First-principles data

According to r²SCAN+rVV10 with HSE06 band edges, a V_Bi center in Ca6Bi2AsP (#14) has a number of unpaired spins in charge state +3 of 0.00, a number of unpaired spins in charge state +2 of 1, a number of unpaired spins in charge state +1 of 0.00 and a number of unpaired spins in charge state 0 of 1.
At the r2SCAN meta-GGA level, the TmNi4Au (100) surface (#216) (half a plane of Au termination above 2 Ni) (remark: 4f moments left out) shows a sphere-integrated magnetic moment of the topmost nickel atoms of 0.53 μB.
According to HSE06 hybrid DFT, the (001) surface plane of tarapacaite (potassium chromate) (K termination above 2 O, from the bulk band edges) has an electron affinity χ of 2.0 eV.
At the r2SCAN meta-GGA level, a random solid solution of CuAlxIn1−xSe2 (x = 0.875) (#122) shows a formation energy from the elements of -0.7 eV/atom.
According to r2SCAN meta-GGA, the BaMo2TeO9 (001) surface (#4) (Ba termination above O) has an average surface stress (fxx + fyy)/2 (positive in tension) of 0.4 N/m.
According to r²SCAN with HSE06 band edges, a Co_Cu center in chalcopyrite CuBSe2 (#122) (growth conditions most conducive to defect formation) has a formation energy at the VBM for charge state +1 of 0.35 eV, a formation energy at the VBM for charge state 0 of 0.92 eV, a formation energy at the VBM for charge state -1 of 3.29 eV and a formation energy at the VBM for charge state -2 of 6.02 eV.
According to HSE06 hybrid DFT, the FeP3O11 (11-1) surface (#15) (O termination above half a plane of O, O, P, half a plane of O, O, O and P, from the bulk band edges) has an ionization potential (IP) of 10.8 eV.
At the r²SCAN+rVV10 level, the (001) surface plane of Na(H3PO4)(HSO4) (#4) (H termination above O, O and P, from the bulk band edges) shows an electron affinity χ of 0.8 eV.